DFT results

Ge5Si (P3m1), B substituting for Si (site 2 of 2), 1 in 6; r²SCAN; substitution energy: 0.95 eV
Zn2Al5 (C2/m, No. 12), Hg_{Zn}, substituted fraction x = 1/10; PET-OMat-S (machine-learned potential); substitution energy: 0.47 eV
TiTaSi2 (P-6m2, No. 187), Al_{Si}, substituted fraction x = 1/18; PET-OMAD-S (machine-learned potential); substitution energy: 0.46 eV
Fe3Co2Ni (P-3m1, No. 164), Pt_{Ni}, substituted fraction x = 1/6; PW91 (remark: doubtful: it includes the strain energy of another functional's geometry); substitution energy: -0.17 eV
boron subarsenide (B6As), Ge_{B} (next to 6 B), substituted fraction x = 1/24; PBE+D3(BJ) (remark: doubtful: it includes the strain energy of another functional's geometry); substitution energy: 3.05 eV
ordered Sn0.1Ge0.7Si0.2 (Cm, No. 8), P_{Ge} (site 4 of 7), substituted fraction x = 1/21; PBEsol; substitution energy: 0.54 eV
orthorhombic Ca2Si (Pnma, No. 62), Na_{Ca} (4-fold site), substituted fraction x = 1/16; PBEsol; substitution energy: 1.15 eV
ordered Mg0.5Cd0.25Zn0.25O (P4/mmm, No. 123), P_{O} (next to 2 Cd and 4 Mg), substituted fraction x = 1/16; r2SCAN+D3(BJ)-ATM; substitution energy: 7.19 eV
ordered Ta1.5Nb0.5O5 (Amm2, No. 38), H_{O} (site 3 of 6), substituted fraction x = 1/20; PBEsol; substitution energy: 4.72 eV
ordered Hf0.6Zr0.4N (C2/m, No. 12), C_{N} (next to 6 Hf), substituted fraction x = 1/15; revPBE (remark: doubtful: it includes the strain energy of another functional's geometry); substitution energy: 1.02 eV
Ta2F (Fmmm), Se substituting for F, 1 in 12; r2SCAN+D3(BJ)-ATM (remark: doubtful: it includes the strain energy of another functional's geometry); substitution energy: 2.55 eV
Li2CuP (P63/mmc, No. 194), Cd_{Li}, substituted fraction x = 1/16; PBE; substitution energy: 1.99 eV